hydroxylated m-HfO2(-111) with terminal and bridging OH coverages of 2.3 and 2.3 nm⁻², surface Hf atom (bonded to 6 O, and to O of the adsorbate; 1.8 Å below the adsorbate-free surface's top heavy atom) beside the adsorbed product of the step O-SiH2(NHtBu)* + H2O → O-SiH2(OH)* + tBuNH2 (earlier: SiH2(NHtBu)2 binds at O-H and loses NHtBu as tBuNH2), adsorbed at a surface density of 0.76 × 10¹⁴ per cm² by HSE06 ΔSCF on r2SCAN+rVV10 geometries (remark: its lab check passed, but had no case like this; the product may have lower forms; less sure for a transition metal in a compound) → core-level Hf 4f7/2 binding-energy shift (relative to the substrate's own line) 0.18 eV